First-principles data

SnGe9 (Imm2) by MACE-MPA-0 (machine-learned potential) -> elastic Debye temperature θ_D 297.5 K
SnSiC2 (P-4m2, #115), ε_biax = +2.4% in the (001) plane, all other strains zero by PBE0 -> theoretical minimum direct band gap 3.403 eV